Task: estimate the transition-state theory on HSE06-D3(BJ)//r2SCAN+rVV10 with a ωB97M-V cluster correction result for the etch step (*O)3SiF + SF4(g) → (*O)2SiF2 + *OSF3 (SF4 breaking the Si-O back bond) on OH-terminated amorphous SiO2 (4.1 OH nm⁻²) (fourfold-coordinated Si, initially 1.58 Å from F and 1.60/1.61/1.63 Å from its O neighbors, 1.60 Å bond dissociates, 1.45 nm² simulation cell) (remark: r2SCAN+rVV10 missed its lab check on barriers; one patch of a glass that a learned potential made; one site of one small amorphous model; the reference surface relaxed to a lower form; the surface is metastable, as it has a lower form).
Answer: log10 of the elementary-step rate per free surface site in s⁻¹ from the gas at p = 1 Torr and T = 25 °C -8.2, log10 of the elementary-step rate per free surface site in s⁻¹ from the gas at p = 1 Torr and T = 250 °C -4.4, log10 of the elementary-step rate per free surface site in s⁻¹ from the gas at p = 1 Torr and T = 600 °C -2.2, log10 k (k in s⁻¹, reaction from the adsorbed state, 25 °C) -4.9, log10 k (k in s⁻¹, reaction from the adsorbed state, 250 °C) 2.1 and log10 k (k in s⁻¹, reaction from the adsorbed state, 600 °C) 5.9

Q: What does transition-state theory on ωB97M-V//r2SCAN+rVV10 give for the etch step (*Si)2SiCl2 + HCl(g) → (*Si)SiCl3 + *SiH (HCl breaking the Si-Si back bond; once the site has reacted with 1 HCl) on mono-Cl-terminated Si(100)-(2×1) (one Cl bonded to each dimer atom) (A = 1.18 nm² per surface cell) (remark: r2SCAN+rVV10 missed its lab check on barriers; includes the strain of a crowded layer)?
A: The log10 of the gas-surface reaction rate per open site in s⁻¹ at 1 Torr and 25 °C, gas phase as the initial state is -26.3, the log10 of the gas-surface reaction rate per open site in s⁻¹ at 1 Torr and 250 °C, gas phase as the initial state is -13.9, the log10 of the gas-surface reaction rate per open site in s⁻¹ at 1 Torr and 600 °C, gas phase as the initial state is -7.2, the log10 of the surface reaction rate constant in s⁻¹ at 25 °C, from the adsorbed state is -20.7 and the log10 of the surface reaction rate constant in s⁻¹ at 250 °C, from the adsorbed state is -7.4.

Q: What does transition-state theory on r2SCAN+rVV10 give for the reaction Ge2H6(g) → GeH3* + GeH3* (dissociative adsorption) at neighbouring atoms of two dimers in one row (bare Ge and bare Ge) on otherwise hydrogen-terminated Si(001) 2x1 surface (lateral cell area of 2.36 nm²) (remark: this method missed its lab check on barriers)?
A: The common logarithm of the barrier-crossing frequency per free site, in s⁻¹, from the gas at 1 Torr and 400 °C is 0.4, the common logarithm of the barrier-crossing frequency per free site, in s⁻¹, from the gas at 1 Torr and 600 °C is 0.6, the common logarithm of the barrier-crossing frequency per free site, in s⁻¹, from the gas at 1 Torr and 800 °C is 0.9, the common logarithm of the barrier-crossing frequency per free site, in s⁻¹, from the gas at 1 Torr and 1000 °C is 1.0, the log10 of the surface reaction rate constant in s⁻¹, starting from the adsorbed state, at 400 °C is 8.2 and the log10 of the surface reaction rate constant in s⁻¹, starting from the adsorbed state, at 600 °C is 9.1.